Q: What does AMSET without the carriers' screening of phonons (r2SCAN's bands fitted to HSE06's, with spin-orbit coupling) give for KInSb3P [P21/m]?
A: The mobility with 10¹⁹ electrons per cm³ at 300 K by AMSET is 120 cm²/(V s).